Calculated properties

β-polonium / r2SCAN+rVV10 / resistivity times mean free path along worst axis: 7.20 ×10⁻¹⁶ Ω m²
CaZrP2 in R-3m / r²SCAN / mean Bader basin volume (Ca): 13.2 Å³ / mean Bader basin volume (Zr): 13.6 Å³ / mean Bader basin volume (P): 29.2 Å³
GaGeSr in #187 / r²SCAN / states at the Fermi level: 0.34 per eV per atom
IrTaZn in #189 / r²SCAN / mean Bader basin volume (Ta): 13.6 Å³ / mean Bader basin volume (Ir): 20.0 Å³ / mean Bader basin volume (Zn): 12.0 Å³